Calculated properties

Co<sub>2</sub>Ni, (001)-oriented slab, parent-cubic {100} orientation, with a thickness of about 10 Å by r2SCAN -> magnetic moment per atom 1.43 μB/atom